HSEsol predicts that Sr2GaSiN (space group P21/m) has a calculated VBM–CBM gap of 0.56 eV.
DFT-r2SCAN predicts that Ru2SrBaO6 (space group Imm2) (uniaxially strained by +0.75% along [001]) has a calculated VBM–CBM gap of 0.00 eV.
DFT-HSE06 gives Sn2Ge2Si3 (space group R3m) ((0001)-plane biaxial strain: +0.8%) a calculated VBM–CBM gap of 0.00 eV.
DFT (LDA) predicts that Au5Os2Si (space group Pbam) (fixed Fe2Au5Si cell) has a calculated VBM–CBM gap of 0.00 eV.
GW (G0W0 from HSE06) predicts that Al4PbBaSe4Te4 (space group C222) (fixed BaCaAl4Se4Te4 cell) has a calculated VBM–CBM gap of 2.73 eV.
HSE06+D3(BJ) predicts that ZnSnSe2 (space group P3m1) (at a pressure of 2 GPa) has a calculated VBM–CBM gap of 0.66 eV.
BEEF-vdW gives Ni2CuTi5 (space group I4/mmm) a calculated VBM–CBM gap of 0.00 eV.
rev-vdW-DF2 gives SbI5 (space group P-1) (at 6 GPa) a calculated VBM–CBM gap of 0.00 eV.
DFT-HSE06 gives BiCaCsBr6 (space group P-31c) a calculated VBM–CBM gap of 4.62 eV.
r²SCAN+rVV10 predicts that Cd2Ni3Pt3 (space group Pmmm) has a calculated VBM–CBM gap of 0.00 eV.
DFT-r2SCAN gives CsRb2AsO4 (space group I-42m) (on the lattice of CsK2AsO4) a calculated VBM–CBM gap of 4.31 eV.
DFT-HSE06 gives ScY2BN4 (space group I-4m2) a calculated VBM–CBM gap of 0.56 eV.